## alpha-Ta
TASK results
remark: not checked against measurements
product of bulk resistivity and electron mean free path, ρ₀λ, for constant mean free path: 4.41 ×10⁻¹⁶ Ω m²

## transition state for the gas-phase ligand-exchange reaction Rh(CH2CHCH2)3 + SiH2I2 → Rh(CH2CHCH2)2I + SiH2ICH2CHCH2, singlet reaction channel
ωB97X-D3(BJ) results
r(Si–C) for the bond being formed: 1.90 Å
Mayer bond index for the forming Si-C bond: 1.00